Calculated properties

[r2SCAN+rVV10] amorphous SrTiO3, reaction Sr-O + H2 → Sr-H + H-O of one molecule with one Sr-O bond, at one 2.48 Å bond picked as typical, with the attacked Sr bonded to 6 O, and the leaving O to 1 Ti and 3 Sr at angles of 99°, 110° and 149° to the bond, before the molecule comes (remark: a learned potential made the glass): Bader charge on Sr at the site of attack = 1.61 e, partial charge (Bader) on the leaving O = -1.30 e